DFT results

r2SCAN+U+rVV10 predicts that Mn₂(OH)₂BrCl (P3m1) has a mean electron mass of 0.38 electron masses.

r2SCAN+U+rVV10 gives NiMn₂O₈ (P3̄) a mean electron mass of 2.00 electron masses.

r2SCAN+rVV10 gives CsRuS₂ (C2/m) a mean electron mass of 3.50 electron masses.

r2SCAN+rVV10 predicts that Ba₂NCl (R3m) has a mean electron mass of 0.70 electron masses.